With DFT-r2SCAN, we obtain for scandium replacing titanium in TiTaCo3Cu (R3m, no. 160) (1/4 substitution) a substitution energy of 0.12 eV. With DFT (LDA), we obtain for tungsten replacing tantalum in Ta2RuCo5 (Cmmm, no. 65) (1/8 substitution) (remark: doubtful: it includes the strain energy of another functional's geometry) a substitution energy of 0.54 eV. With DFT-HSE06, we obtain for bismuth replacing molybdenum in A15 Mo3Ge (Pm-3n, no. 223) (1/24 substitution) (remark: doubtful: it includes the strain energy of another functional's geometry) a substitution energy of 4.66 eV. With r²SCAN+rVV10+SOC, we obtain for bismuth replacing tin (site 2 of 3) in Pb3Sn3SSe5 (P3m1, no. 156) (1/12 substitution) (remark: doubtful) a substitution energy of 0.65 eV.